Calculated properties

PBEsol run on FeCoNi2 (Pmma), on the lattice of FePtNi2 (remark: doubtful) finished: density of electronic states g(E) within roughly 0.2 eV on either side of the Fermi level = 0.877 states/eV per atom
rev-vdW-DF2 run on ordered Si₁.₅Sn₀.₅C (P3m1, no. 156), 4 GPa (remark: doubtful: the k-mesh, or the interpolation on it, may be too coarse) finished: density of electronic states g(E) within roughly 0.2 eV on either side of the Fermi level = 0.299 states/eV per atom
PBE run on titanium niobium nitride (TiNb₂N₃) (Immm, no. 71), uniaxial [001] strain of +1% finished: density of electronic states g(E) within roughly 0.2 eV on either side of the Fermi level = 0.444 states/eV per atom, strain energy per atom = 1.140 meV per atom, uniaxial stress (+ tensile, − compressive) = 3.289 GPa
WC run on indium sodium oxide (InNaO) (P4/mmm, no. 123), (110) plane strained biaxially by +0.75% finished: density of electronic states g(E) within roughly 0.2 eV on either side of the Fermi level = 0.219 states/eV per atom
r2SCAN run on tin titanium molybdenum telluride (SnTiMoTe₆) (Cm, no. 8) finished: density of electronic states g(E) within roughly 0.2 eV on either side of the Fermi level = 0.485 states/eV per atom
GFN1-xTB (tight binding) run on B3InN2As2 (P3m1) finished: density of electronic states g(E) within roughly 0.2 eV on either side of the Fermi level = 0.125 states/eV per atom
r2SCAN+rVV10 run on ordered Hf₀.₂₅Zr₀.₂₅Ti₀.₅Si (Pmmm, no. 47) finished: density of electronic states g(E) within roughly 0.2 eV on either side of the Fermi level = 0.511 states/eV per atom
r2SCAN run on vanadium niobium nitride (VNbN₂) (P-3m1, no. 164) finished: density of electronic states g(E) within roughly 0.2 eV on either side of the Fermi level = 0.421 states/eV per atom, average band velocity magnitude at EF = 2.829 10⁵ m/s